First-principles data

reaction Ir(MeCp)(chd)* → Ir(chd)* + (MeCp)* on Ir(111) precovered with 1.2 (MeCp) per nm², 1.61 nm² cell, chd: 1,3-cyclohexadiene / harmonic transition-state theory on RPBE//rev-vdW-DF2 (remark: the path may rise further; any barrier to entering the layer is left out; only an estimate, as no saddle converged; may be too fast, as any rise to the separated fragments isn't counted) / log10 of the reaction probability per collision from the gas (300 °C, if the layer doesn't block it) -29.0
hydrogen-passivated Si(100)-2×1 surface with one hydrogen atom on each dimer atom, etch step (*Si)2(*SiH)Si(OH) + HF(g) → (*Si)(*SiH)SiF(OH) + *SiH (HF breaking the Si-Si back bond), 1.18 nm² slab model / transition-state theory on RPBE//r2SCAN+rVV10 (remark: r2SCAN+rVV10 missed its lab check on barriers; a lower path may exist) / log10 of the rate of crossing the barrier in s⁻¹ (from the gas at 1 Torr, per free site, 25 °C) -23.1 / log10 of the rate of crossing the barrier in s⁻¹ (from the gas at 1 Torr, per free site, 250 °C) -12.1 / log10 of the rate of crossing the barrier in s⁻¹ (from the gas at 1 Torr, per free site, 600 °C) -6.2 / log10 of the rate constant of crossing the barrier in s⁻¹ (from the adsorbed state, 25 °C) -15.7
amorphous-phase InGaZnO4, reaction In-O + H2O → In-OH + H-O of one molecule with one In-O bond, single 2.13 Å bond chosen for low E_TS, 5 O around the attacked In, 1 Ga and 2 In around the leaving O, whose other bonds make 94° and 120° with this one / transition-state theory on r2SCAN+rVV10 (remark: not checked against measurements; a learned potential made the glass; other bonds change too; includes the molecule's move from another atom, where it may react more easily; the attacked bond doesn't fully break; no tunnelling or back reaction) / log10 of the prefactor in s⁻¹ (including the zero-point term, 25 °C) 14.5 / log10 of the prefactor in s⁻¹ (including the zero-point term, 400 °C) 13.8 / log10 of the prefactor in s⁻¹ (including the zero-point term, 900 °C) 13.7
SiCl4 adsorbed on a free monolayer of MoS2, coverage 0.72 per nm², intact / r2SCAN+rVV10 / net Bader charge on the adsorbate 0.00 e / vacuum level shift on adsorption -0.05 eV